DFT results

amorphous InGaZnO4 of low density (5.53 g/cm³), O atom (neighbours Zn at 1.87 Å (which has 3 O), Zn at 2.02 Å (4 O), In at 2.13 Å (6 O); 2.38 Å from the defect) with the most spin in its sphere at interstitial H (charge 0; as H on metal; nearest metals Zn at 1.7 Å, Zn at 1.8 Å, Ga at 2.6 Å, Ga at 3.3 Å and Zn at 3.3 Å)
functional: r2SCAN
remark: a learned potential made the glass; this form is never the stable one in HSE06
s-orbital spin population in the atom's PAW sphere: 0.007 electrons
np↑ − np↓ within the atomic PAW sphere: 0.260 electrons